bare Cu(111) slab, surface Cu atom (bonded to 9 Cu, and to Si of the adsorbate; level with the adsorbate-free surface's top heavy atom; Cu-Cu 2.47 to 2.55 Å, Cu-adsorbate Si 2.74 Å) beside the adsorbed product of the step SiMe3* → SiMe2* + Me* (earlier: SiMe3(NMe2) dissociates at its bond to NMe2), surface concentration Γ = 1.14 nm⁻² / r²SCAN on r²SCAN+rVV10 geometries (remark: the product may have lower forms) / Bader atomic charge q(Cu) in the electronic ground state 0.03 e / final-state Bader charge of Cu, including the core-hole charge 0.53 e